Within GGA-PBEsol, a neutral Zn monovacancy (site 3 of 3) in trigonal HgZnSe₂ (space group P3m1) (36-atom cell) is found to have a mean outward shift of the defect site's first shell of neighbours of -0.051 Å and a largest shift of a host atom of 0.157 Å.
A neutral Si monovacancy (site 8 of 8) in monoclinic GeSi₂ (space group Cm) (36-atom cell) was studied in GGA-PBEsol, where its mean outward shift of the defect site's first shell of neighbours equals -0.215 Å and its largest shift of a host atom equals 0.344 Å.
A neutral Co-on-Ni antisite in tetragonal CoNiSi₄ (space group P4/mmm) (24-atom cell) was studied in GGA-PBE, where its mean outward shift of the defect site's first shell of neighbours equals -0.027 Å and its largest shift of a host atom equals 0.027 Å.
Within r2SCAN meta-GGA, a neutral Ga-on-As antisite (site 3 of 6) in trigonal InGa₂As₃ (space group P3m1) (36-atom cell) is found to have a mean outward shift of the defect site's first shell of neighbours of -0.004 Å and a largest shift of a host atom of 0.020 Å.
Within rev-vdW-DF2, a neutral Se-on-Pt antisite (site 2 of 2) in triclinic PtPdSe₂S₂ (space group P-1) (24-atom cell) is found to have a mean outward shift of the defect site's first shell of neighbours of 0.198 Å and a largest shift of a host atom of 0.254 Å.
A neutral Se vacancy (next to 2 Bi and 4 Sb) in Bi2Sb2Se3Te3 (space group P1) (30-atom cell) was studied in PBE+D3(BJ), where its mean outward shift of the defect site's first shell of neighbours equals -0.092 Å and its largest shift of a host atom equals 0.486 Å.
A neutral Nb-on-Ti antisite in Hf2TiNbN4 (space group Pmmm) (32-atom cell) was studied in GGA-PBEsol, where its mean outward shift of the defect site's first shell of neighbours equals 0.050 Å and its largest shift of a host atom equals 0.050 Å.
A neutral C monovacancy in trigonal HfZrCN (space group P3m1) (36-atom cell) was studied in GGA-PBEsol, where its mean outward shift of the defect site's first shell of neighbours equals 0.095 Å and its largest shift of a host atom equals 0.159 Å.
A neutral Al-on-Sb antisite (site 2 of 3) in Ga3AlAsSb3 (space group R3m) (32-atom cell) was studied in GGA-PBEsol, where its mean outward shift of the defect site's first shell of neighbours equals -0.102 Å and its largest shift of a host atom equals 0.110 Å.
Within GGA-PBEsol, a neutral Sb vacancy in CaZn2AsSb (space group P3m1) (30-atom cell) is found to have a mean outward shift of the defect site's first shell of neighbours of -0.412 Å and a largest shift of a host atom of 0.481 Å.
Within r2SCAN meta-GGA, a neutral Nb-on-Al antisite (next to 8 Al, 2 Nb and 2 W) in tetragonal NbWAl₆ (space group P4/mmm) (32-atom cell) is found to have a mean outward shift of the defect site's first shell of neighbours of 0.010 Å and a largest shift of a host atom of 0.137 Å.
A neutral Zr-on-Hf antisite (site 1 of 2) in tetragonal Hf₃ZrO₈ (space group I-42m) (24-atom cell) was studied in GGA-PBE, where its mean outward shift of the defect site's first shell of neighbours equals 0.015 Å and its largest shift of a host atom equals 0.016 Å.
A neutral Sn vacancy in SnGeSeTe (space group R3m) (28-atom cell) was studied in r2SCAN meta-GGA (remark: doubtful: the result may have an error that comes from the set-up or the analysis), where its mean outward shift of the defect site's first shell of neighbours equals 0.221 Å.
A neutral Ag-on-Cs antisite in caesium silver indium chloride double perovskite (space group Fm-3m) (30-atom cell) was studied in GGA-PBE, where its mean outward shift of the defect site's first shell of neighbours equals 0.008 Å and its largest shift of a host atom equals 0.306 Å.
A neutral Ba monovacancy in trigonal BaAuInAs₂ (space group P3m1) (30-atom cell) was studied in GGA-PBEsol, where its mean outward shift of the defect site's first shell of neighbours equals -0.012 Å and its largest shift of a host atom equals 0.077 Å.
A neutral O monovacancy in trigonal ThHf₂O₆ (space group P-31m) (27-atom cell) was studied in r2SCAN meta-GGA, where its mean outward shift of the defect site's first shell of neighbours equals 0.018 Å and its largest shift of a host atom equals 0.075 Å.
A neutral N monovacancy (next to 4 Hf and 2 Ti) in tetragonal HfTiN₂ (space group P4/mmm) (32-atom cell) was studied in GGA-PBE, where its mean outward shift of the defect site's first shell of neighbours equals 0.032 Å and its largest shift of a host atom equals 0.046 Å.
A neutral Ti vacancy (site 1 of 3) in Ti5Al2C3 (space group R-3m) (40-atom cell) was studied in GGA-PBEsol, where its mean outward shift of the defect site's first shell of neighbours equals 0.078 Å and its largest shift of a host atom equals 0.079 Å.
A neutral Sn monovacancy in rhombohedral silver tin diselenide (space group R-3m) (28-atom cell) was studied in GGA-PBE, where its mean outward shift of the defect site's first shell of neighbours equals 0.149 Å and its largest shift of a host atom equals 0.170 Å.
Within GGA-PBE, a neutral Si vacancy in GeSiO4 (space group Cmmm) (24-atom cell) is found to have a mean outward shift of the defect site's first shell of neighbours of 0.134 Å and a largest shift of a host atom of 0.203 Å.
Within r2SCAN meta-GGA, a neutral Ge-on-Si antisite (site 1 of 2) in GeSi5N8 (space group I-4) (56-atom cell) is found to have a mean outward shift of the defect site's first shell of neighbours of 0.087 Å and a largest shift of a host atom of 0.090 Å.
A neutral As-on-N antisite in orthorhombic Al₃N₂As (space group Imm2) (30-atom cell) was studied in GGA-PBE, where its mean outward shift of the defect site's first shell of neighbours equals 0.381 Å and its largest shift of a host atom equals 0.449 Å.
A neutral Se monovacancy in shandite-type Rh₃Pb₂Se₂ (28-atom cell) was studied in GGA-PBEsol, where its mean outward shift of the defect site's first shell of neighbours equals -0.060 Å and its largest shift of a host atom equals 0.162 Å.
A neutral S monovacancy (site 3 of 5) in monoclinic Cd₄HgS₅ (space group Cm) (30-atom cell) was studied in GGA-PBE, where its mean outward shift of the defect site's first shell of neighbours equals -0.174 Å and its largest shift of a host atom equals 1.326 Å.
Within r2SCAN meta-GGA, a neutral Ta vacancy in KTaO3 (space group Pm-3m) (40-atom cell) is found to have a mean outward shift of the defect site's first shell of neighbours of 0.110 Å and a largest shift of a host atom of 0.115 Å.
A neutral Sb monovacancy (site 3 of 3) in tetragonal Al₃AsSb₂ (space group P-4m2) (24-atom cell) was studied in GGA-PBE, where its mean outward shift of the defect site's first shell of neighbours equals -0.246 Å and its largest shift of a host atom equals 1.159 Å.
Within rev-vdW-DF2, a neutral Te vacancy (site 3 of 3) in Nb2W2Se5Te3 (space group P3m1) (36-atom cell) is found to have a mean outward shift of the defect site's first shell of neighbours of -0.087 Å and a largest shift of a host atom of 0.112 Å.
Within GGA-PBEsol, a neutral C-on-Si antisite (next to 4 Ge) in tetragonal Si₃CGe₂ (space group I-4m2) (30-atom cell) is found to have a mean outward shift of the defect site's first shell of neighbours of -0.285 Å and a largest shift of a host atom of 0.285 Å.
Within PBE+D3(BJ), a neutral Ga vacancy (site 6 of 6) in Ga6TeSe5 (space group Cm) (36-atom cell) is found to have a mean outward shift of the defect site's first shell of neighbours of -0.341 Å and a largest shift of a host atom of 1.185 Å.
Within DFT-LDA, a neutral Cr monovacancy in tetragonal chromium(III) nitride (space group I4/mmm) (32-atom cell) is found to have a mean outward shift of the defect site's first shell of neighbours of 0.030 Å and a largest shift of a host atom of 0.117 Å.
A neutral F vacancy in KRbAgAlF6 (space group F-43m) (40-atom cell) was studied in GGA-PBEsol, where its mean outward shift of the defect site's first shell of neighbours equals -0.081 Å and its largest shift of a host atom equals 0.976 Å.
Within r2SCAN meta-GGA, a neutral O monovacancy (next to 2 Ga, 1 Mg and 1 Sc) in orthorhombic MgScGaO₄ (space group Imma) (28-atom cell) is found to have a mean outward shift of the defect site's first shell of neighbours of -0.012 Å and a largest shift of a host atom of 0.691 Å.